DFT results

With DFT (r2SCAN), we obtain for the (100) surface of RuCoNiAl [I-4m2] (3.6 Å film) a magnetization M of 0.80 μB/atom. Calculations on Ag substituting for Pd (next to 2 In and 10 Pd) in Pd5In [R32] (1 in 20) with hybrid DFT (HSE06) (remark: doubtful: it includes the strain energy of another functional's geometry) yield a substitution energy of 0.11 eV. With hybrid DFT (HSE06), we obtain for the Ir$_{2}$Lu$_{5}$ (001) surface [C2/c] (3.5 Å thin film) a mean density of states in a window of roughly ±0.2 eV centred on E$_{F}$ of 0.820 states/eV per atom. With WC, we obtain for Sc substituting for Ba in Ba2Nb5O9 [P4/mmm] (1 in 4) a mean density of states in a window of roughly ±0.4 eV centred on E$_{F}$ of 0.237 states/eV per atom. Calculations on a neutral native C interstitial in C$_{6}$Hf$_{4}$NbTi [P3m1] (48-atom supercell, elemental reference states) with DFT (r2SCAN) yield a formation enthalpy of 3.14 eV. Calculations on ordered GaAs$_{0.6}$Sb$_{0.4}$ [I$\bar{4}$m2] with SevenNet-l3i5 (machine-learned potential) yield an E$_{f}$ of -0.24 eV atom⁻¹. Calculations on the Br$_{2}$I$_{4}$Rb$_{2}$Tc (001) surface [C2/m] (18.9 Å thin film) with DFT (PBEsol) (remark: doubtful: a label or description may not fit the structure that was computed) yield a γ$_{surf}$ of 0.08 J/m2. With DFT (PBEsol), we obtain for a neutral Se vacancy (site 1 of 2) in Pb$_{4}$Se$_{2}$SnTe$_{3}$ [Imm2] (30-atom supercell, elemental reference states) a formation enthalpy of 2.25 eV. Calculations on O$_{6}$TaTi$_{2}$ [P4$_{2}$/mnm] with DFT (PBEsol) yield a minimum optical phonon frequency ω$_{min}$ at the Γ point (imaginary modes negative) of 58.46 cm-1. With TASK, we obtain for the (110) surface of wolframite-type MgMoO4 [P2/c] (7.2 Å film) an E$_{vac}$ − E$_{CBM}$ of 4.13 eV. Calculations on the CaPd$_{2}$Sn (10$\bar{1}$0) surface [P6$_{3}$/mmc] (11.8 Å thin film) with r2SCAN+D3(BJ)-ATM yield a γ$_{surf}$ of 1.38 J/m2. With PBEsol+D3, we obtain for Ge substituting for P in Zn2Si2PAs3 [C2] (1 in 4) (remark: doubtful: it includes the strain energy of another functional's geometry) a substitution energy of 1.47 eV. Calculations on As$_{3}$Ga$_{3}$In$_{3}$P$_{2}$Sb [P1] with MACE-MPA-0+D3(BJ) (machine-learned potential) yield a compression modulus of 64 GPa. With MS-PBEl, we obtain for the As$_{2}$BaCdSr (110) surface [Cmc2$_{1}$] (8.7 Å thin film) (remark: doubtful: it includes the strain energy of another functional's geometry) a γ$_{surf}$ of 0.73 J/m2. With BEEF-vdW, we obtain for an ultrathin sheet of SSe$_{5}$Sn$_{2}$Ta [Cm] (2-layer slab) a mean density of states in a window of roughly ±0.2 eV centred on E$_{F}$ of 0.194 states/eV per atom. With MACE-MPA-0 (machine-learned potential), we obtain for CrNi$_{5}$ [Amm2] a cell volume per atom of 11.0 A^3/atom.